DFT results

NbTe2 (P-6m2, no. 187); HSE06+D3(BJ); computed bandgap energy: 0.0 eV [measured: NbTe2 (C2/m): band gap = 0 eV (a metal, no gap)]
MoCr7 (R-3m, no. 166), vanadium incorporated on the chromium sublattice (site 3 of 3), 1/28 substitution; r2SCAN; density of states within about 0.4 eV of the Fermi energy: 0.672 states/eV per atom
Fe5O8, (110) film, about 10 Å thick, with Se for the outermost O; HSE06; VBM depth below vacuum: 6.2 eV
Ta2Ni4AlGe5 (I4/mmm, no. 139); HSE06 (remark: doubtful: the cell and its end members may not have kept one structure); ΔH_mix relative to TaNi2Al3 (P4/mmm) and TaNi2Ge3 (P4/mmm): -33.73 meV/atom
La2AuSb4 (P-4m2, no. 115), neutral antisite antimony on the gold sublattice, pure-element reservoirs, 28-atom supercell; PBEsol (remark: doubtful); E_f: 1.2 eV
SrPb2V2O8 (R-3m); DD-r2SCANH; computed bandgap energy: 5.0 eV
Zr2C (C2/m, no. 12), sulfur incorporated on the carbon sublattice, 1/12 substitution; PBEsol; density of states within about 0.4 eV of the Fermi energy: 0.584 states/eV per atom
Ti5As2S (100) surface (Pbam, no. 55), 10.2-Å-thick slab; r2SCAN+rVV10; work function φ: 3.8 eV
La8Sb3As2S3 (C2/m); WC; ΔH_f: -1.7 eV atom⁻¹
SrMnTeO6 (11-20) surface (P312, no. 149), 5.1-Å-thick slab; HSE12; VBM depth below vacuum: 8.2 eV
Cd2HgSSe2 (11-20) surface (P3m1, no. 156), 6.4-Å-thick slab; LDA; electron affinity χ: 4.4 eV
LiCdBO3 (110) surface (P-1, no. 2), 13.1-Å-thick slab; r2SCAN+D3(BJ); computed bandgap energy: 2.9 eV